DFT results

| Compound | Case | Functional | Remark | Standard Gibbs energy change (ΔG°, 25 °C) [kJ mol⁻¹] |
|---|---|---|---|---|
| aqueous conversion of [Pb(C6H5O7)(H2O)2]⁻ (roughly square pyramidal, singlet, ligand bound by 1 alcohol OH and 2 carboxyl O, protonated at coordinated alcohol O) to [Pb(C6H5O7)(H2O)]⁻ (seesaw, singlet, ligand bound by 1 alcohol OH and 2 carboxyl O, protonated at coordinated alcohol O) | balanced by liquid water; ligand, in any protonation state: citrate | PBE0-D3(BJ)/SMD//B3LYP-D4 with no outer waters | not checked against measurements | -4.9 |
| aqueous conversion of [TaCl2(OH)3(H2O)] (octahedral, singlet) to [TaOCl2(OH)(H2O)2] (octahedral, singlet) | mass-balanced with liquid-phase water | ωB97M-V/SMD//B3LYP-D4 with no outer waters | not checked against measurements | 8.7 |